compound  theory  electronic density of states near the Fermi level (within about 0.2 eV) [states/eV per atom]  avg. Fermi velocity v_F [10⁵ m/s]
CsCl-type GaRu  r2SCAN  0.839  5.078